At the DD-r2SCANH level, Al4SiC4 in P63mc, hexagonal shows a difference between the lowest direct and fundamental band gaps (E_dir − E_g) in DD-r2SCANH of 0.72 eV.

According to DD-r2SCANH with spin-orbit coupling, TaTl3Se4 in I-43m, cubic has a difference between the lowest direct and fundamental band gaps (E_dir − E_g) in DD-r2SCANH of 0.11 eV.

At the DD-r2SCANH with spin-orbit coupling level, gamma-WAg2O4 shows a difference between the lowest direct and fundamental band gaps (E_dir − E_g) in DD-r2SCANH of 0.00 eV.

According to DD-r2SCANH with spin-orbit coupling, Ba6SnNb4O18 in R-3m has a difference between the lowest direct and fundamental band gaps (E_dir − E_g) in DD-r2SCANH of 0.00 eV.